Within HSE06+D3, Hg₂IP (Pnma) is found to have a mean atomic volume of 31.0 A^3/atom.
Within r²SCAN, Al4CO4 (Cmc21) (remark: without LO-TO splitting) is found to have a highest-frequency Γ mode without LO–TO splitting of 919 cm-1.
O₃TiV (R3̄) was studied in r²SCAN, where its total magnetic moment per atom equals 0.00 μ_B/atom.
Within r²SCAN, C₃Cr₂Ta₂ (2 0 1) (C2/m) is found to have an E_vac − EF of 3.87 eV.
Ni4Au2Si7 (C2/m) was studied in the RPA on the bulk modulus (on r2SCAN's orbitals), where its bulk modulus in the random-phase approximation equals 159 GPa.
Within AFQMC on cohesion (with the RPA's size correction), SbSi (P6̄m2) is found to have an auxiliary-field QMC cohesive energy E_coh of 3.63 eV atom⁻¹ and a fraction of the cohesive energy due to electron correlation of 54 %.
kalsilite (KAlSiO4) (P63) was studied in diffusion Monte Carlo on cohesion (with LDA's fixed nodes), where its DMC cohesive energy equals 5.962 eV atom⁻¹.
GaMg₁₄Zn (101̄1) (P6̄m2) was studied in r²SCAN, where its surface energy equals 0.70 J/m2.